When the (010) surface of WSi3C4 in Cm (6.2 Å film) is calculated with DFT-PBEsol, the ionization potential is 4.7 eV. When TiSnS3Se(110) in No. 44 (t_film = 15.1 Å) is calculated with DFT-PBEsol, the ionization potential is 5.9 eV. We ran DFT (LDA) on ordered In0.6Ga0.4P(100) in No. 119 (t_film = 4.0 Å) and found that its ionization potential is 5.5 eV. We ran DFT (LDA) on orthorhombic CsMnO4(001) (t_film = 4.0 Å) and found that its ionization potential is 7.2 eV. We ran HISS on α-Rb2Te(010) in No. 62 (t_film = 8.2 Å) and found that its ionization potential is 3.9 eV. Measurements on Rb2Te (phase not stated) find an ionisation energy of 3.7 eV (photoemission threshold). When a 2D slab of PtTe2 in No. 12 (1L) is calculated with DFT (LDA), the ionization potential is 5.0 eV. When RbCdIrCl6(11-20) in No. 149 (t_film = 13.0 Å) is calculated with DFT-r2SCAN, the ionization potential is 6.5 eV. We ran DFT-PBEsol on SnGeSi(010) in No. 74 (H-passivated thin film, t = 4.2 Å) and found that its ionization potential is 4.2 eV. When the (11-20) surface of wurtzite MgS in P63mc (14.1 Å film) is calculated with DFT-PBEsol, the ionization potential is 6.5 eV. We ran DFT-PBEsol on the (100) surface of MgGaAs in C2 (11.1 Å film) and found that its ionization potential is 4.5 eV. We ran DFT-HSE06 on Ag2SnSSe2(010) in No. 36 (t_film = 10.9 Å) and found that its ionization potential is 6.0 eV. When a 2D slab of ordered PtS1.5Se0.5 in No. 12 (2-layer slab) is calculated with rev-vdW-DF2, the ionization potential is 5.9 eV. We ran DFT-PBEsol on the (11-20) surface of Rb2MgFeH6 in P-3m1 (6.0 Å film) and found that its ionization potential is 2.2 eV. We ran r²SCAN+D3(BJ)-ATM on a sheet of GeAs2 and found that its ionization potential is 5.4 eV. When Cs2CaClI3(010) in No. 71 (t_film = 15.1 Å) is calculated with HSEsol, the ionization potential is 6.2 eV. We ran mBEEF on the (100) surface of RbAgHgTe2 in C2/m (13.7 Å film) and found that its ionization potential is 4.2 eV.